According to BEEF-vdW, a lead atom occupying an antimony lattice site in LiCu2SbSe4 (I-42m, No. 121) (1-in-4 replacement) has a computed energy separation between the highest filled and lowest empty states of 0.000 eV.

According to r2SCAN meta-GGA, Ge3Si3N8 (Cc, No. 9) has a lattice parameter a of 7.998 Å, a b-axis length of 13.85 Å, a c-axis lattice parameter of 5.766 Å, a ρ of 4.309 g cm⁻³, a mean NN distance of 1.755 Å and an interaxial angle β in the conventional cell of 90.60 degrees.

At the BEEF-vdW level, Cd2ZnS2Te (Cm, No. 8) (remark: doubtful) shows a hole conductivity effective mass (directional harmonic mean) of 0.612 m₀.

At the MACE-MPA-0 (machine-learned potential) level, Nb8Ni3Pt (C2/m, No. 12) shows a ΔHf of -0.16 eV per atom.

According to PET-OMat-S (machine-learned potential), Ga substituting for Zn in ZnMn2Te4 (I41/amd) (1 in 4) has a substitutional energy of 0.19 eV.

At the PET-MAD-S 1.6 (machine-learned potential) level, Na3TaTe4 (R3m) shows a V/N of 31.7 Å³/atom.

At the PBEsol+SOC level, the TiVZn4(110) surface (P4/mmm, No. 123) (3.8 Å thick layer) (remark: doubtful) shows a density of states within about 0.2 eV of the Fermi energy of 0.867 states/eV per atom.

At the DFT (PBEsol) level, neutral arsenic on the indium site in In2Ga3As4Sb (I-4m2, No. 119) (30 atoms per supercell) shows a computed energy separation between the highest filled and lowest empty states of 0.035 eV.

At the r2SCAN+SOC level, the URh2Ge2(100) surface (P4/nmm, No. 129) (6.2 Å thick layer) (remark: not the ground state) shows a vacuum work function of 4.11 eV.

At the r2SCAN meta-GGA level, CoPd3Ni3 (R3m) shows a V/N of 12.7 Å³/atom.

According to SevenNet-0 (machine-learned potential), SrIn2I4 (C2/m) has a frequency of the lowest Γ-point optical mode (negative values denote imaginary frequencies) of 20.33 cm⁻¹.

According to MS1, an indium atom occupying a silicon lattice site (6-fold site) in HfGe2Si3N8 (C2/m, No. 12) (1-in-6 replacement) (remark: doubtful: it includes the strain energy of another functional's geometry) has a substitutional energy of 4.46 eV.